We ran r2SCAN+rVV10 on orthorhombic CrSI (Pmmn) and found that its E$_{exf}$ per unit area is 15.6 meV Å⁻², its E$_{exf}$ is 45 meV per atom and its single-layer ionisation potential is 6.01 eV.
We ran r2SCAN+rVV10 on AgMo6Se6 (C2/m) and found that its E$_{exf}$ per unit area is 22.1 meV Å⁻², its E$_{exf}$ is 66 meV per atom, its monolayer DOS at E$_{F}$ is 0.35 per eV per atom, its work function of the layer is 5.54 eV and its single-layer thickness (outermost atoms, center to center) is 5.95 Å.
We ran r2SCAN+rVV10 on triclinic SbBO$_{3}$ (P$\bar{1}$) and found that its E$_{exf}$ per unit area is 22.2 meV Å⁻², its E$_{exf}$ is 49 meV per atom and its single-layer ionisation potential is 6.11 eV.
We ran r2SCAN+rVV10 on Sr3Ga2 (I4/mmm) and found that its E$_{exf}$ per unit area is 48.4 meV Å⁻², its E$_{exf}$ is 147 meV per atom, its monolayer DOS at E$_{F}$ is 0.57 per eV per atom, its work function of the layer is 2.90 eV and its single-layer thickness (outermost atoms, center to center) is 7.53 Å.
We ran r2SCAN+rVV10 on triclinic ScPSe$_{2}$S$_{2}$ (P$\bar{1}$) and found that its E$_{exf}$ per unit area is 15.5 meV Å⁻², its E$_{exf}$ is 54 meV per atom, its single-layer ionisation potential is 6.34 eV and its monolayer electron affinity is 4.56 eV.
When rhombohedral MnTe$_{2}$ (R$\bar{3}$m) is calculated with r2SCAN+rVV10, the E$_{exf}$ per unit area is 13.7 meV Å⁻², the E$_{exf}$ is 61 meV per atom, the exfoliation energy of the unrelaxed monolayer is 17.8 meV Å⁻², the interlayer binding energy for an energetically more favourable stacking is 21.6 meV Å⁻² and the monolayer DOS at E$_{F}$ is 0.39 per eV per atom.
We ran r2SCAN+rVV10 on In2Te3 (C2/m) and found that its E$_{exf}$ per unit area is 14.4 meV Å⁻², its E$_{exf}$ is 69 meV per atom and its single-layer ionisation potential is 5.06 eV.
When monoclinic CuPt$_{2}$Ba$_{6}$ (C2/m) is calculated with r2SCAN+rVV10, the E$_{exf}$ per unit area is 31.1 meV Å⁻², the E$_{exf}$ is 189 meV per atom, the interlayer binding energy for an energetically more favourable stacking is 31.6 meV Å⁻², the monolayer DOS at E$_{F}$ is 0.86 per eV per atom and the work function of the layer is 2.62 eV.
We ran r2SCAN+rVV10 on monoclinic V$_{2}$SiTe$_{4}$ (P2$_{1}$/c) and found that its E$_{exf}$ per unit area is 21.0 meV Å⁻², its E$_{exf}$ is 71 meV per atom and its single-layer ionisation potential is 4.94 eV.
We ran r2SCAN+rVV10 on rhombohedral GaTe (R$\bar{3}$m) and found that its E$_{exf}$ per unit area is 15.2 meV Å⁻², its E$_{exf}$ is 55 meV per atom and its single-layer ionisation potential is 5.49 eV.
When monoclinic NbTiS$_{4}$ (P2/m) is calculated with r2SCAN+rVV10, the E$_{exf}$ per unit area is 20.2 meV Å⁻², the E$_{exf}$ is 67 meV per atom, the interlayer binding energy for an energetically more favourable stacking is 22.8 meV Å⁻², the monolayer DOS at E$_{F}$ is 0.38 per eV per atom and the work function of the layer is 5.60 eV.
When monoclinic HfGeBr$_{6}$ (C2/m) is calculated with r2SCAN+rVV10, the E$_{exf}$ per unit area is 13.5 meV Å⁻², the E$_{exf}$ is 71 meV per atom, the single-layer ionisation potential is 6.61 eV and the monolayer electron affinity is 3.92 eV.
We ran r2SCAN+rVV10 on trigonal SnTl$_{2}$TeO$_{6}$ (P$\bar{3}$1c) and found that its E$_{exf}$ per unit area is 17.4 meV Å⁻², its E$_{exf}$ is 43 meV per atom and its single-layer ionisation potential is 5.94 eV.
When C2HAgN4O2 (P21/c) is calculated with r2SCAN+rVV10, the E$_{exf}$ per unit area is 21.5 meV Å⁻², the E$_{exf}$ is 70 meV per atom, the single-layer ionisation potential is 5.94 eV, the monolayer electron affinity is 4.08 eV and the single-layer thickness (outermost atoms, center to center) is 2.74 Å.
When tetragonal ordered Ba$_{0.5}$Ca$_{0.5}$NiSi (P4mm) is calculated with r2SCAN+rVV10, the E$_{exf}$ per unit area is 47.7 meV Å⁻², the E$_{exf}$ is 126 meV per atom, the monolayer DOS at E$_{F}$ is 0.73 per eV per atom, the work function of the layer is 2.57 eV and the single-layer thickness (outermost atoms, center to center) is 5.03 Å.
We ran r2SCAN+rVV10 on orthorhombic FeTe (Cmme) and found that its E$_{exf}$ per unit area is 20.8 meV Å⁻², its E$_{exf}$ is 84 meV per atom, its single-layer ionisation potential is 4.60 eV and its monolayer electron affinity is 3.99 eV.
We ran r2SCAN+rVV10 on monoclinic BiSe$_{2}$ (C2/m) and found that its E$_{exf}$ per unit area is 35.4 meV Å⁻², its E$_{exf}$ is 182 meV per atom and its single-layer ionisation potential is 4.69 eV.
When monoclinic C$_{4}$H$_{6}$DyFO$_{6}$ (C2/m) is calculated with r2SCAN+rVV10 (remark: 4f levels left out), the E$_{exf}$ per unit area is 39.2 meV Å⁻², the E$_{exf}$ is 48 meV per atom, the single-layer ionisation potential is 6.87 eV and the monolayer electron affinity is 1.58 eV.
We ran r2SCAN+U+rVV10 on monoclinic FeMn$_{3}$Cl$_{8}$ (C2/m) and found that its E$_{exf}$ per unit area is 12.6 meV Å⁻², its E$_{exf}$ is 49 meV per atom, its single-layer ionisation potential is 7.24 eV and its monolayer electron affinity is 4.15 eV.
When YPO4·2H2O (C2/c) is calculated with r2SCAN+rVV10, the E$_{exf}$ per unit area is 50.3 meV Å⁻², the E$_{exf}$ is 64 meV per atom, the exfoliation energy of the unrelaxed monolayer is 68.3 meV Å⁻², the single-layer ionisation potential is 6.85 eV and the monolayer electron affinity is 1.15 eV.
We ran r2SCAN+rVV10 on Hf3NbS8 (R-3m) and found that its E$_{exf}$ per unit area is 17.7 meV Å⁻², its E$_{exf}$ is 65 meV per atom, its interlayer binding energy for an energetically more favourable stacking is 19.4 meV Å⁻² and its monolayer DOS at E$_{F}$ is 0.18 per eV per atom.
We ran r2SCAN+rVV10 on monoclinic Ti$_{3}$Pb$_{2}$O$_{8}$ (C2/m) and found that its E$_{exf}$ per unit area is 34.6 meV Å⁻², its E$_{exf}$ is 82 meV per atom and its exfoliation energy of the unrelaxed monolayer is 48.1 meV Å⁻².
When rhombohedral GaGeTe (R$\bar{3}$m) is calculated with r2SCAN+rVV10, the E$_{exf}$ per unit area is 15.6 meV Å⁻², the E$_{exf}$ is 37 meV per atom and the single-layer ionisation potential is 5.18 eV.
When rhombohedral AlCuCaBa (R3m) is calculated with r2SCAN+rVV10, the E$_{exf}$ per unit area is 36.9 meV Å⁻², the E$_{exf}$ is 151 meV per atom, the monolayer DOS at E$_{F}$ is 0.47 per eV per atom, the vacuum level shift ΔE$_{vac}$ across the layer is 0.11 eV and the single-layer thickness (outermost atoms, center to center) is 3.93 Å.
When rhombohedral CeNCl (R$\bar{3}$m) is calculated with r2SCAN+rVV10, the E$_{exf}$ per unit area is 14.2 meV Å⁻², the E$_{exf}$ is 31 meV per atom, the single-layer ionisation potential is 6.70 eV and the monolayer electron affinity is 5.48 eV.
We ran r2SCAN+rVV10 on MoO(P2O7) (C2/m) and found that its E$_{exf}$ per unit area is 17.5 meV Å⁻², its E$_{exf}$ is 28 meV per atom, its single-layer ionisation potential is 8.21 eV, its monolayer electron affinity is 6.45 eV and its single-layer thickness (outermost atoms, center to center) is 7.88 Å.
When Sn3TeSeS (P21/m) is calculated with r2SCAN+rVV10, the E$_{exf}$ per unit area is 31.0 meV Å⁻², the E$_{exf}$ is 107 meV per atom, the single-layer ionisation potential is 4.64 eV and the monolayer electron affinity is 3.39 eV.
When monoclinic Ti$_{2}$MnS$_{6}$ (C2/m) is calculated with r2SCAN+rVV10, the E$_{exf}$ per unit area is 18.6 meV Å⁻², the E$_{exf}$ is 61 meV per atom, the interlayer binding energy for an energetically more favourable stacking is 20.7 meV Å⁻² and the single-layer ionisation potential is 5.99 eV.
When monoclinic Pu$_{2}$MgBr$_{6}$ (C2/m) is calculated with r2SCAN+rVV10, the E$_{exf}$ per unit area is 11.7 meV Å⁻², the E$_{exf}$ is 53 meV per atom, the single-layer ionisation potential is 4.42 eV and the monolayer electron affinity is 4.20 eV.
We ran r2SCAN+rVV10 on monoclinic W$_{6}$AgTe$_{6}$ (C2/m) and found that its E$_{exf}$ per unit area is 21.8 meV Å⁻², its E$_{exf}$ is 70 meV per atom, its monolayer DOS at E$_{F}$ is 0.27 per eV per atom, its work function of the layer is 4.91 eV and its single-layer thickness (outermost atoms, center to center) is 6.49 Å.
We ran r2SCAN+rVV10 on monoclinic Nb$_{2}$CrS$_{6}$ (C2/m) and found that its E$_{exf}$ per unit area is 20.5 meV Å⁻², its E$_{exf}$ is 68 meV per atom, its interlayer binding energy for an energetically more favourable stacking is 22.3 meV Å⁻², its monolayer DOS at E$_{F}$ is 0.30 per eV per atom and its work function of the layer is 5.60 eV.
When SiS (Cmc21) is calculated with r2SCAN+rVV10, the E$_{exf}$ per unit area is 15.0 meV Å⁻², the E$_{exf}$ is 49 meV per atom, the single-layer ionisation potential is 5.23 eV, the monolayer electron affinity is 4.64 eV and the single-layer thickness (outermost atoms, center to center) is 4.06 Å.